Calculated properties

compound	symmetry	system	functional	remark	CBM effective mass [m0]
InGaS3	R3c	-	PBEsol	-	0.07
Be3ZnSTeSe2	No. 8	-	r²SCAN+rVV10	-	0.32
YNbO4	No. 4	-	PBE	-	1.48
ordered W0.75Mo0.25STe0.5Se0.5	No. 6	-	rev-vdW-DF2	doubtful	0.53
NaLi2Ga3S3Se3	P31m	-	PBE	-	0.42
BaSrZrSnO6	No. 47	-	PBE	-	0.40
Sb2STe2	R3m	-	r²SCAN+rVV10	-	0.11
NiTiCl6	No. 146	sheet, 2 layers	PBEsol	doubtful	5.05
Sn2SSe3	C2/m	-	rSCAN	doubtful	0.30
KAgCu6O4	No. 166	-	PW91	-	4.07
ordered Cd0.5Hg0.5Br2	No. 12	sheet, 1 layer	PBEsol+D3(BJ)	-	0.49
ordered As2S1.5Se1.5	No. 8	sheet, 1 layer	PBE+D4	-	0.15